Calculations on an O atom (in a molecule with no bond to the surface; bonded to C; accepting 2 H bonds from O) of intact adsorbed HCOOH on amorphous SiO₂ with 4.1 OH groups/nm² (coverage 0.69 per nm²) with r2SCAN on r2SCAN+rVV10 geometries (remark: one small patch, and a learned potential made the glass; the surface is metastable, as it has a lower form) yield a Bader charge on O in the ground state of -1.23 e, a Bader charge of O with the core hole (hole charge included) of -0.68 e and an adsorbate Bader electron gain in the core-hole state (overstates charge transfer) of 0.11.